DFT results

Formula; Symmetry; System; expt.; Method; Remark; Result
VMo2C2; R-3m; -; -; r2SCAN meta-GGA; -; "lattice parameter a 2.971 angstrom; c-axis length 21.63 angstrom; D_calc 8.041 g/cc; mean nearest-neighbour (NN) spacing 2.095 angstrom"
Cu₂VGe; I4/mmm; [110] axis strained uniaxially by +2%; -; DFT-LDA; -; "electronic density of states near the Fermi level (within about 0.2 eV) 0.805 states/eV per atom; average Fermi velocity 3.399 10⁵ m/s; E_strain 3.657 meV per atom; uniaxial stress (+ tensile, − compressive) 4.706 GPa"
Cu2ZnPbS2Se2; Fmm2; -; -; DFT (PBEsol); -; volume 22 Å^3/atom
AlCr₂LaO₆; R3; -; -; r2SCAN+rVV10; not the ground state; magnetic moment per atom 0.6 μ_B/atom
Ru8Si; I4/mmm; -1.2% uniaxial strain along [110]; -; HSE06 hybrid DFT; -; calculated band gap Eg 0.0 eV
NiSi₂P₃; Cm; Cm-ordered; -; BEEF-vdW; -; volume 18 Å^3/atom
Zr₂HfGeS₈; C222; -; -; WC; doubtful: the gap is so narrow that the bands may be inverted; electron effective mass 0.38 m0
MgTe (magnesium telluride); P3̄m1; -; MgTe (wurtzite, P63mc): density = 3.85 g/cm³; HSE06+D3; -; "lattice parameter a 4.633 angstrom; c-axis length 7.110 angstrom; D_calc 3.817 g/cc; mean nearest-neighbour (NN) spacing 2.775 angstrom; shortest distance between magnesium and a neighbouring atom 2.775 angstrom"